DFT results

Compound; Case; Method; Remark; out-of-plane IR intensity per cell [km/mol]
alpha-cristobalite SiO2 (101) surface carrying 4.9 × 10¹⁴ single silanols/cm²; "band of the Si-O stretch of OH bonded to Si (mixed with the motion of the slab's own bonds; 4 modes per cell) at the reacting site after the step In-O-H* + HfCl4 → In-O-HfCl3* + HCl (earlier: InMe3 binds at O-H and loses Me as CH4, then H2O replaces the grafted group's Me with OH, releasing CH4 (twice)), in-plane cell area of 1.6 nm²"; r²SCAN+rVV10; "not checked against measurements; the product may have lower forms"; 170